{"compound": "palmierite-type Sr3V2O8", "system": "along: 0 0 1", "method": "r²SCAN", "theoretical tensile strength [GPa]": 11.8, "tensile strain at maximum stress [%]": 12}